formula & space group & theory & result \\
\hline
Ti4Co2Ga5 intermetallic & P2/m & r2SCAN & C46 3.1 GPa \\
SrYNi2Ge4 (strontium yttrium nickel germanide) & Amm2 & r2SCAN & C44 50.4 GPa; C55 63.9 GPa; C66 45.9 GPa \\
MgNi4Al3 intermetallic & R-3m & r2SCAN & C11 285 GPa; C12 103 GPa; C13 75.9 GPa; C33 293 GPa; C44 62.6 GPa; C14 -38.7 GPa \\
WMo intermetallic & Cmme & r2SCAN & C11 525 GPa; C12 183 GPa; C13 181 GPa; C22 483 GPa; C23 224 GPa; C33 480 GPa \\
C20H32CdN4O6S2 & P-1 & r2SCAN+rVV10 & C45 2.3 GPa; C46 1.8 GPa; C56 -1.7 GPa \\
C32H24Br4N8O10Zn & P-1 & r2SCAN+rVV10 & C45 2.1 GPa; C46 -1.2 GPa; C56 -3.0 GPa \\
C6H8Be2F6N4 & C2/c & r2SCAN+rVV10 & C46 -4.3 GPa \\
high-temperature Ba3Y(BO3)3 & - & r2SCAN & C11 116 GPa; C12 46.4 GPa; C13 55.5 GPa; C33 153 GPa; C44 42.3 GPa; C14 -2.2 GPa \\
Gd3(BO3)S3 & P-1 & r2SCAN & C24 -14.0 GPa; C25 7.6 GPa; C26 4.4 GPa; C34 -1.5 GPa; C35 5.9 GPa; C36 -3.4 GPa \\
NiPt2Si2 (nickel platinum silicide) & P-1 & r2SCAN & C11 258 GPa; C12 183 GPa; C13 145 GPa; C22 373 GPa; C23 163 GPa; C33 241 GPa \\
Hf2Co2Ga & Immm & r2SCAN & C11 220 GPa; C12 112 GPa; C13 130 GPa; C22 288 GPa; C23 93.0 GPa; C33 231 GPa \\
RhGeSe & P21 & r2SCAN & C46 -18.5 GPa \\